Calculated properties

Compound & Case & Method & Remark & Result \\
\hline
hydroxylated (101) face of α-cristobalite SiO$_{2}$ with 4.9 OH nm⁻² present as single silanols & band of the O-H stretch of weakly hydrogen-bonded OH bonded to Si (the lower in wavenumber of 2 such; one mode per cell) at the reacting site before the step O-H* + SiH2I2 → O-SiH2I* + HI, 1.6 nm² cell & rev-vdW-DF2 & such values missed their lab check in r2SCAN+rVV10 & harmonic normal-mode frequency 3540 cm^-1 \\
bare Ru(0001) & band of the antisymmetric deformation of CH3 bonded to N (mixed with the umbrella of CH3 bonded to N; the higher in wavenumber of 2 such; 2 modes per cell) at the reacting site before the step NMe2* → NMe* + CH3* (earlier: NMe2 is adsorbed alone), 1.0 nm² cell & PBEsol & such values missed their lab check in r2SCAN+rVV10 & mean harmonic wavenumber weighted by IR intensity 1430 cm^-1 \\
bare Si(100), with buckled dimers (p(2×2)) & band of the Si-Cl stretch of Cl bonded to Si (one mode per cell) at the reacting site before the step HfCl3* → HfCl2* + Cl* (earlier: HfCl4 dissociates at its bond to Cl), 1.2 nm² cell & rev-vdW-DF2 & - & harmonic normal-mode frequency 503 cm^-1 \\
bare Mo(110) surface & band of the Al-C stretch of CH3 bonded to Al and Mo (mixed with the Mo-C stretch of CH3 bonded to Al and Mo; one mode per cell) at the reacting site after the step AlMe3 → AlMe2* + Me*, 1.1 nm² cell & r2SCAN+rVV10 & such values missed their lab check in r2SCAN+rVV10; the product may have lower forms & harmonic normal-mode frequency 460 cm^-1 \\